When the (001) surface of IrSn4 (Ccce) (6.3 Å film) is calculated with PBEsol (remark: doubtful), the density of states within about 0.2 eV of the Fermi energy is 0.868 states/eV per atom.
We ran LDA on CsCl-type ruthenium aluminide and found that its density of states within about 0.2 eV of the Fermi energy is 0.766 states/eV per atom and its average electron speed at the Fermi level is 5.734 10⁵ m/s.
We ran rSCAN on the ordered W$_{0.5}$Mo$_{0.5}$Si$_2$(010) surface (P2$_1$/m, monoclinic) (t$_{film}$ = 6.8 Å) and found that its density of states within about 0.2 eV of the Fermi energy is 0.568 states/eV per atom.
When TiVSi4 (F222) is calculated with PBE, the density of states within about 0.2 eV of the Fermi energy is 0.340 states/eV per atom.
When the Heusler LiNi$_2$Sn(110) surface (t$_{film}$ = 8.5 Å) is calculated with r2SCAN, the density of states within about 0.2 eV of the Fermi energy is 0.522 states/eV per atom.
We ran r2SCAN on the Ta$_2$NbN$_3$(010) surface (Imm2, orthorhombic) (t$_{film}$ = 13.5 Å) and found that its density of states within about 0.2 eV of the Fermi energy is 0.308 states/eV per atom.
We ran LDA on a 2D form of HfTaSe$_2$Te$_2$ (Pm, monoclinic) (1 monolayer) (remark: doubtful) and found that its density of states within about 0.2 eV of the Fermi energy is 0.509 states/eV per atom.
When the dhcp cobalt(10$\bar{1}$0) surface (t$_{film}$ = 8.6 Å) is calculated with r2SCAN, the density of states within about 0.2 eV of the Fermi energy is 0.791 states/eV per atom, the spin polarization around the Fermi energy is -69.23 % and the largest atomic spin magnetic moment is 1.971 μ_B.
We ran PBE on ZrTa2C3 (P-3m1) and found that its density of states within about 0.2 eV of the Fermi energy is 0.283 states/eV per atom.
We ran PBEsol on WC-type tungsten mononitride and found that its density of states within about 0.2 eV of the Fermi energy is 0.501 states/eV per atom and its average electron speed at the Fermi level is 7.222 10⁵ m/s.
When a (110) thin film of AgCuNiSn (~9 Å thick) is calculated with r2SCAN+SOC, the density of states within about 0.2 eV of the Fermi energy is 0.440 states/eV per atom.
We ran r2SCAN+SOC on Ta$_2$WRu (P4/mmm, tetragonal) and found that its density of states within about 0.2 eV of the Fermi energy is 0.327 states/eV per atom and its average electron speed at the Fermi level is 3.985 10⁵ m/s.
We ran PBE on AlBAsSb (R3m, rhombohedral) and found that its density of states within about 0.2 eV of the Fermi energy is 0.194 states/eV per atom and its average electron speed at the Fermi level is 3.915 10⁵ m/s.
When a (111) thin film of zirconium (Zr) (~10 Å thick) is calculated with r2SCAN, the density of states within about 0.2 eV of the Fermi energy is 1.515 states/eV per atom.
When the TlAuP$_2$(11$\bar{2}$0) surface (R3m, rhombohedral) (t$_{film}$ = 8.1 Å) is calculated with r2SCAN, the density of states within about 0.2 eV of the Fermi energy is 0.488 states/eV per atom.
When a sheet of NbWS4 (Cm) (1 layer) is calculated with LDA, the density of states within about 0.2 eV of the Fermi energy is 0.446 states/eV per atom.
We ran LDA on the MgYTl(10$\bar{1}$0) surface (P$\bar{6}$2m, hexagonal) (t$_{film}$ = 19.6 Å) and found that its density of states within about 0.2 eV of the Fermi energy is 0.498 states/eV per atom.
We ran RPBE on the (100) surface of D022 TiAl3 (I4/mmm) (5.7 Å film) and found that its density of states within about 0.2 eV of the Fermi energy is 0.833 states/eV per atom.
We ran PBE+D2 on MoGeSi (I4mm, tetragonal) and found that its density of states within about 0.2 eV of the Fermi energy is 0.122 states/eV per atom.
When HfNiSi$_2$ (Pmn2$_1$, orthorhombic) is calculated with vdW-DF, the density of states within about 0.2 eV of the Fermi energy is 0.271 states/eV per atom.
We ran PBEsol on the (010) surface of NbWMo (Fmm2) (9.0 Å film) and found that its density of states within about 0.2 eV of the Fermi energy is 0.753 states/eV per atom.
When RhPt (R$\bar{3}$m, rhombohedral) is calculated with PBE, the density of states within about 0.2 eV of the Fermi energy is 1.683 states/eV per atom and the average electron speed at the Fermi level is 4.303 10⁵ m/s.
When a (111) thin film of aluminum (Al) (thickness of about 12 Å, with substitution of the outermost Al by Cu) is calculated with PBE+D3 (remark: doubtful: the k-mesh, or the interpolation on it, may be too coarse), the density of states within about 0.2 eV of the Fermi energy is 0.307 states/eV per atom.
We ran PBEsol on MoSi2-type Hf$_2$Cu and found that its density of states within about 0.2 eV of the Fermi energy is 0.490 states/eV per atom and its average electron speed at the Fermi level is 4.005 10⁵ m/s.
When Co$_6$Pd (C2/m, monoclinic) is calculated with PBEsol, the density of states within about 0.2 eV of the Fermi energy is 1.029 states/eV per atom, the spin polarization around the Fermi energy is -74.31 % and the largest atomic spin magnetic moment is 1.802 μ_B.
We ran PBE on the (111) face of nickel (Ni) (t$_{film}$ = 10.0 Å) and found that its density of states within about 0.2 eV of the Fermi energy is 1.684 states/eV per atom, its spin polarization around the Fermi energy is -79.85 % and its largest atomic spin magnetic moment is 0.700 μ_B.
When NbRuAl$_2$ (I$\bar{4}$m2, tetragonal) is calculated with PBE, the density of states within about 0.2 eV of the Fermi energy is 0.531 states/eV per atom and the average electron speed at the Fermi level is 3.732 10⁵ m/s.
When the PtCuAl(010) surface (Ima2, orthorhombic) (t$_{film}$ = 9.8 Å) is calculated with RPBE, the density of states within about 0.2 eV of the Fermi energy is 0.294 states/eV per atom.
We ran LDA on Sn$_2$SSe$_2$Te (Pm, monoclinic) and found that its density of states within about 0.2 eV of the Fermi energy is 0.128 states/eV per atom.
When the (110) surface of CoNi3B2 (Fmm2) (7.3 Å film) is calculated with PBE, the density of states within about 0.2 eV of the Fermi energy is 0.900 states/eV per atom, the spin polarization around the Fermi energy is -31.83 % and the largest atomic spin magnetic moment is 1.122 μ_B.
When the ZnAl$_2$(001) surface (Immm, orthorhombic) (t$_{film}$ = 4.2 Å) is calculated with LDA, the density of states within about 0.2 eV of the Fermi energy is 0.446 states/eV per atom.
We ran PBEsol on the (110) surface of rock-salt SnAs (Fm-3m) (8.1 Å film) (remark: doubtful) and found that its density of states within about 0.2 eV of the Fermi energy is 0.550 states/eV per atom.